Calculated properties

At the r²SCAN level, MgCdSn2As4 in I-4 (temperature: 300, carriers: holes, doping: 19) shows a thermoelectric power factor (PF) anisotropy ratio, best/worst axis, with hole doping optimized for the best axis (AMSET, T = 300 K) of 1.1, a maximum p-type thermoelectric figure of merit at 300 K (assumed κL) of 0.47, a valence-band deformation potential of 1.5 eV and an ε_inf specified in the AMSET settings of 11.5.